First-principles data

compound & symmetry & system & theory & remark & result & experiment \\
\hline
tetragonal InPO4 (indium phosphate) & I41/amd & neutral P vacancy defect, 36-atom supercell & PBEsol & - & calculated largest gap near EF 1.321 eV; calculated HOMO-LUMO energy gap ΔEHL 0.279 eV & undoped InPO4 (orthorhombic, Cmcm): band gap = 4.5 eV \\
MnCoNiSe3 & - & Cl substituting for Se (next to 2 Mn and 3 Ni) in a sheet, 1 in 18 & r2SCAN & doubtful & work function 5.27 eV & - \\
cubic SrNi3O4 & Pm-3n & - & PBEsol & - & formation energy -1.33 eV per atom & - \\
GaAl2As3 & P63mc & (10-10) surface, 10.4 Å film & HSE06 & - & surface energy per unit area 0.68 J m-2 & - \\
trigonal Sc3HfC2Sb2 & P3m1 & - & PBEsol & - & mean density of states in a window of roughly ±0.2 eV centred on EF 0.459 states/eV per atom; Hill-averaged shear modulus GH 65.10 GPa; modulus of elasticity (Hill average) 164.4 GPa; C11 204.3 GPa; C12 80.88 GPa; C13 66.01 GPa & - \\
Ga3AlAs2Sb2 & C2 & neutral Ga-on-Al antisite, 32-atom cell, from the pure elements & PBEsol & - & energy of formation 0.10 eV & - \\
trigonal ordered Mg0.375Zn0.625S0.875Se0.125 & P3m1 & neutral Zn vacancy defect (site 1 of 5), 48-atom supercell & PBEsol & doubtful: the moment doesn't fit the electron count, so bands are partly filled on this k-mesh & calculated largest gap near EF 1.605 eV; calculated HOMO-LUMO energy gap ΔEHL 0.000 eV & - \\
hexagonal Nb3Se4 & P63/m & Rh atom occupying a Nb lattice site, dopant: Rh, 16.7% & BEEF-vdW & - & mean density of states in a window of roughly ±0.4 eV centred on EF 0.512 states/eV per atom & - \\
ordered In0.5Ga0.5S0.5Se0.5 & - & Mg atom occupying a Ga lattice site in a sheet, substituted fraction x = 1/9 & SOGGA & - & E_vac − E_VBM 5.66 eV & - \\
Mg2GeSiN4 & Pmn21 & In substituting for Si, 1 in 4 & HSE06 & - & energy of substitution 5.75 eV & - \\
tetragonal Pt5AlSi & P4/mmm & - & TM & - & mean density of states in a window of roughly ±0.4 eV centred on EF 0.443 states/eV per atom & - \\
rhombohedral Fe3Ni(0001) surface & R-3m & film 5.7 angstroms in thickness & PBEsol & - & total magnetic moment per atom 2.18 Bohr magnetons per atom & - \\